First-principles data

Li2RuSnO6 (Pnn2)
functional: optPBE-vdW
remark: doubtful: it includes the strain energy of another functional's geometry
formation energy: -1.60 eV/atom

CsMnBiCl₆ (P312, trigonal), neutral missing Cl atom, 27-atom supercell
functional: DD-r2SCANH
largest spin moment on one atom: 4.656 μB

NbSn₂Se₅S (Cm, monoclinic)
functional: HISS
calculated band gap: 0.00 eV

Sc₂Pd₂Sn (R3̄m, rhombohedral)
functional: DFT (LDA)
remark: doubtful: it includes the strain energy of another functional's geometry
formation energy: -0.88 eV/atom

La3Ta2N6 (I4/mmm), (101) surface, 4.0 Å film
functional: DFT-HSE06
remark: doubtful: it includes the strain energy of another functional's geometry
surface energy: 1.25 J/m2

NbCo₃ (P3m1, trigonal), neutral missing Co atom (site 2 of 5), 36-atom supercell
functional: DFT-r2SCAN
remark: not the ground state
density of states within about 0.4 eV of the Fermi level: 1.114 states/eV per atom
spin polarisation near the Fermi level: -29.18 %
net spin moment of the cell: 42.13 μB
largest spin moment on one atom: 1.804 μB

(112̄0) AuCu₃Sn₂Bi₂ surface (P3m1, trigonal), 10.7 Å thin film
functional: EV93
density of states within about 0.2 eV of the Fermi level: 0.391 states/eV per atom

ordered Ti₃Te₀.₅Se₀.₅ (Pm3̄, cubic)
functional: SG4
calculated band gap: 0.00 eV